DFT results

Al3Sc in Pm-3m, free-standing 0.8 nm diameter [100] nanowire, 12 atoms per repeat, as Al9Sc3 by r2SCAN meta-GGA (remark: another spin state competes) → density of states at the Fermi level 0.704 states/(eV atom)
NiSi2 in Fm-3m, randomly placed interstitial N atoms, 5.8 per 100 lattice sites by LDA on PBEsol geometries (remark: not fully relaxed) → density of states at the Fermi level 0.26 states/(eV atom)